First-principles data

[band alignment (HSE06, as a correction to r2SCAN)] GeNb2Mo4S12 (space group Pnnm, No. 58), (010) slab, against: TiO2: HSE06 conduction band offset relative to rutile TiO2 = 0.82 eV, HSE06 hole injection barrier from rutile TiO2 = -3.02 eV, HSE06 barrier height min(Φ_e, Φ_h) from TiO2 (rutile) = -3.02 eV
[band alignment (HSE06, as a correction to r2SCAN)] Sr2Cu2MgZrSe6 (space group P2_1/c, No. 14), (10-1) slab, against: TiO2 (remark: about 1.0 eV less on a face of like energy): HSE06 conduction band offset relative to rutile TiO2 = 1.64 eV
[band alignment (HSE06, as a correction to r2SCAN)] GeNb2Mo2S8 (space group Cmce), (001) surface, against: TiO2: HSE06 conduction band offset relative to rutile TiO2 = 1.05 eV, HSE06 hole injection barrier from rutile TiO2 = -3.32 eV, HSE06 barrier height min(Φ_e, Φ_h) from TiO2 (rutile) = -3.32 eV